{"formula": "LaNiSi", "sg": "I41md", "case": "(100) surface, 6.3 Å film", "xc": "DFT-r2SCAN", "average DOS within approximately ±0.2 eV of the Fermi level [states/eV per atom]": 0.764}
{"formula": "Al2PAs", "sg": "Pmc21", "xc": "DFT-PBE", "ε∞ (isotropic average)": 8.837, "direction-averaged n(0)": 2.973}
{"formula": "monoclinic ZrSnSe4", "sg": "P2/m, No. 10", "case": "nanosheet, 3-layer", "xc": "PBE+D3(BJ)", "mean NN distance [Å]": 2.694, "out-of-plane distance between the outermost atoms [Å]": 15.34, "mean interlayer distance [Å]": 6.066}
{"formula": "orthorhombic TiWO5 (100)", "sg": "Pmn21, No. 31", "case": "7.6-Å-thick slab", "xc": "DFT-r2SCAN", "ionisation energy [eV]": 7.32}
{"formula": "CoZn", "sg": "P-6m2", "xc": "DFT (LDA)", "net magnetic moment μ [Bohr magnetons per atom]": 0.67}
{"formula": "thortveitite-type cadmium pyrovanadate (110)", "case": "5.4-Å-thick slab", "xc": "DFT-PBEsol", "theoretical band gap Eg [eV]": 2.57}
{"formula": "trigonal Bi2TeSe", "sg": "P3m1, No. 156", "xc": "PET-MAD-S 1.6+D3(BJ) (machine-learned potential)", "second-order elastic constant C44 [GPa]": 18.75}
{"formula": "rhombohedral Hf5Al2C3", "sg": "R-3m, No. 166", "case": "B_C defect (site 1 of 2), B doping level: 11.1%", "xc": "DFT-PBE", "lattice constant a [Å]": 3.294, "lattice parameter c [Å]": 51.25, "mean dopant–neighbour distance over the 6 closest atoms [Å]": 2.331, "relative variation of the volume per atom [%]": 0.892}
{"formula": "orthorhombic NbRu3Al2 (010)", "sg": "Cmmm, No. 65", "case": "19.1-Å-thick slab", "xc": "DFT-PBEsol", "average DOS within approximately ±0.2 eV of the Fermi level [states/eV per atom]": 0.452}
{"formula": "WRuO4", "case": "(100)-oriented film, ~10 Å thick ({110} of the parent tetragonal lattice), outermost O replaced by S", "xc": "DFT-PBE", "average DOS within approximately ±0.2 eV of the Fermi level [states/eV per atom]": 0.345, "near-EF spin polarization [%]": -10.02, "maximum site-projected spin moment [μB]": 0.489}
{"formula": "monoclinic CsRbGa2S4 (100)", "sg": "C2, No. 5", "case": "17.7-Å-thick slab", "xc": "PBE+D4", "remark": "doubtful: it includes the strain energy of another functional's geometry", "surface energy σ [J/m²]": 0.27}
{"formula": "orthorhombic tungsten(IV) oxide", "sg": "Cmcm, No. 63", "xc": "DFT-PBEsol", "lattice constant a [Å]": 5.066, "b lattice parameter [Å]": 4.803, "lattice parameter c [Å]": 4.767}
{"formula": "trigonal Si2GeSn", "sg": "P3m1, No. 156", "case": "Mg_Sn defect, Mg doping level: 25%", "xc": "DFT-PBEsol", "average DOS within approximately ±0.4 eV of the Fermi level [states/eV per atom]": 0.192}
{"formula": "GeFe2O4", "sg": "Fd-3m", "case": "Cu substituting for Ge, 1 in 4", "xc": "DFT-PBE", "remark": "doubtful", "substitution energy [eV]": 1.37}
{"formula": "wurtzite CdSe", "sg": "P63mc", "case": "neutral Se vacancy, 36-atom cell", "xc": "DFT-r2SCAN", "average outward breathing displacement of the defect's nearest neighbours [Å]": -0.398, "maximum displacement of a host atom from its unrelaxed position [Å]": 0.936}
{"formula": "FeOCl-type zirconium nitride bromide", "case": "nanosheet, 1 layer thick", "xc": "PBE+D3(BJ)", "E_f [eV/atom]": -1.75}